DFT results

1. low-density amorphous InGaZnO4 (4.75 g/cm³), O atom (neighbours Ga at 1.91 Å (which has 4 O), In at 2.05 Å (5 O), In at 2.25 Å (5 O), In at 2.65 Å (6 O)), pristine, quenched model 2, 1 eV broadening, energies calibrated against the measured ZnO peak: r2SCAN with half a core hole (remark: such values missed their lab check; a learned potential made the glass) oxygen K-edge photoabsorption onset (defined by σ reaching 0.25 Mb) 531.55 eV, center of mass of the O K-edge XAS spectrum between 528 and 548 eV 538.41 eV, oxygen K-edge absorption peak energy (1st of 3 peaks) 533.6 eV, photon energy of O K-edge absorption peak 2 of 3 535.6 eV, energy of the 3rd of 3 absorption maxima at the oxygen K edge 538.3 eV
2. amorphous indium gallium zinc oxide with an atomic ratio of In:Ga:Zn = 3:1:2, O atom (neighbours Zn at 1.96 Å (which has 4 O), In at 2.07 Å (5 O), In at 2.34 Å (6 O)), pristine, quenched model 3, 1 eV broadening, energies calibrated against the measured ZnO peak: r2SCAN with a full core hole (remark: such values missed their lab check; a learned potential made the glass) oxygen K-edge photoabsorption onset (defined by σ reaching 0.25 Mb) 530.73 eV, center of mass of the O K-edge XAS spectrum between 528 and 548 eV 538.08 eV, oxygen K-edge absorption peak energy (1st of 3 peaks) 533.0 eV, photon energy of O K-edge absorption peak 2 of 3 536.4 eV, energy of the 3rd of 3 absorption maxima at the oxygen K edge 543.3 eV
3. amorphous indium gallium zinc oxide with an atomic ratio of In:Ga:Zn = 1:2:1, O atom (neighbours Ga at 1.91 Å (which has 5 O), Ga at 1.94 Å (4 O), Zn at 2.04 Å (4 O), In at 2.14 Å (6 O)), pristine, quenched model 4, 1 eV broadening, energies calibrated against the measured ZnO peak: r2SCAN with a full core hole (remark: such values missed their lab check; a learned potential made the glass) oxygen K-edge photoabsorption onset (defined by σ reaching 0.25 Mb) 533.02 eV, center of mass of the O K-edge XAS spectrum between 528 and 548 eV 538.84 eV, oxygen K-edge absorption peak energy (1st of 3 peaks) 534.7 eV, photon energy of O K-edge absorption peak 2 of 3 543.0 eV, energy of the 3rd of 3 absorption maxima at the oxygen K edge 546.3 eV
4. amorphous indium gallium zinc oxide with an atomic ratio of In:Ga:Zn = 1:3:2, O atom (of a hydroxyl; neighbours Ga at 1.91 Å (which has 4 O), Ga at 1.95 Å (4 O); H at 0.993 Å; 0.99 Å from the defect) at interstitial H (charge +1; as a hydroxyl; nearest metals Ga at 2.4 Å, Ga at 2.5 Å, Ga at 2.5 Å, Ga at 2.7 Å and In at 3.2 Å), convolved with a 1 eV broadening function, energies calibrated on the observed peak of ZnO: r2SCAN with half a core hole (remark: such values missed their lab check; a learned potential made the glass) oxygen K-edge photoabsorption onset (defined by σ reaching 0.25 Mb) 534.40 eV, center of mass of the O K-edge XAS spectrum between 528 and 548 eV 540.40 eV, oxygen K-edge absorption peak energy (1st of 3 peaks) 536.3 eV, photon energy of O K-edge absorption peak 2 of 3 539.1 eV, energy of the 3rd of 3 absorption maxima at the oxygen K edge 541.2 eV
5. amorphous In-Ga-Zn oxide (In:Ga:Zn = 4:1:1), O atom (of a hydroxyl; neighbours In at 2.13 Å (which has 5 O), In at 2.25 Å (6 O), In at 2.53 Å (6 O); H at 0.978 Å; 0.98 Å from the defect) at interstitial H (charge +1; as a hydroxyl; nearest metals In at 2.4 Å, In at 2.6 Å, In at 2.7 Å, Zn at 2.7 Å and In at 3.1 Å), 1 eV broadening, energy scale calibrated to ZnO's measured peak: LAK with a full core hole on r2SCAN geometries (remark: such values missed their lab check; a learned potential made the glass) oxygen K-edge photoabsorption onset (defined by σ reaching 0.25 Mb) 533.19 eV, center of mass of the O K-edge XAS spectrum between 528 and 548 eV 539.19 eV, oxygen K-edge absorption peak energy (1st of 2 peaks) 535.0 eV, photon energy of O K-edge absorption peak 2 of 2 538.4 eV
6. glassy In2O3, O atom (neighbours In at 2.11 Å (which has 5 O), In at 2.11 Å (5 O), In at 2.15 Å (5 O), In at 2.30 Å (5 O)), pristine, quenched model 3, 1 eV broadening, energies calibrated against the measured ZnO peak: r2SCAN with half a core hole (remark: such values missed their lab check; a learned potential made the glass) oxygen K-edge photoabsorption onset (defined by σ reaching 0.25 Mb) 531.81 eV, center of mass of the O K-edge XAS spectrum between 528 and 548 eV 538.49 eV, oxygen K-edge absorption peak energy (1st of 3 peaks) 533.8 eV, photon energy of O K-edge absorption peak 2 of 3 539.2 eV, energy of the 3rd of 3 absorption maxima at the oxygen K edge 544.6 eV
7. amorphous indium gallium zinc oxide with an atomic ratio of In:Ga:Zn = 3:1:1, O atom (neighbours Zn at 1.98 Å (which has 5 O), Zn at 2.05 Å (5 O), In at 2.08 Å (5 O), In at 2.46 Å (6 O)), pristine, quenched model 1, 1 eV broadening, energies calibrated against the measured ZnO peak: r2SCAN with half a core hole (remark: such values missed their lab check; a learned potential made the glass) oxygen K-edge photoabsorption onset (defined by σ reaching 0.25 Mb) 531.39 eV, center of mass of the O K-edge XAS spectrum between 528 and 548 eV 538.42 eV, oxygen K-edge absorption peak energy (1st of 3 peaks) 535.4 eV, photon energy of O K-edge absorption peak 2 of 3 538.1 eV, energy of the 3rd of 3 absorption maxima at the oxygen K edge 545.7 eV
8. amorphous In-Ga-Zn oxide (In:Ga:Zn = 10:1:1), mean spectrum of 8 random O atoms, defect-free, quenched sample 3, 1 eV broadening, energy scale calibrated to ZnO's measured peak: r2SCAN with a full core hole (remark: such values missed their lab check; a learned potential made the glass) oxygen K-edge photoabsorption onset (defined by σ reaching 0.25 Mb) 531.51 eV, center of mass of the O K-edge XAS spectrum between 528 and 548 eV 538.39 eV, oxygen K-edge absorption peak energy (1st of 3 peaks) 533.3 eV, photon energy of O K-edge absorption peak 2 of 3 535.7 eV, energy of the 3rd of 3 absorption maxima at the oxygen K edge 538.9 eV